[DFT-PBEsol] cubic SnPb₃S₄ in Pm3̄m: formation energy from the elements = -0.52 eV atom⁻¹
[SevenNet-0 (machine-learned potential)] orthorhombic VNb₃ in Cmcm: bulk modulus K = 172 GPa